First-principles data

[r2SCAN with a full core hole] amorphous form of InGaZnO₄, O atom (neighbours Zn at 1.94 Å (which has 4 O), Zn at 2.08 Å (6 O), In at 2.10 Å (6 O), Zn at 2.13 Å (5 O)), quenched structure 7, no defects, broadening of 1 eV, energy axis shifted so the ZnO peak matches experiment (remark: not checked against measurements; a learned potential made the glass): O K-edge XAS peak cross-section (1st of 4 peaks) = 1.03 Mb, oxygen K-edge photoabsorption cross section at peak 2 of 4 = 0.84 Mb, peak absorption cross section σ_peak at the oxygen K edge (3rd peak out of 4) = 0.76 Mb, O K-edge NEXAFS peak height (absolute cross section, 4th of 4 peaks) = 0.44 Mb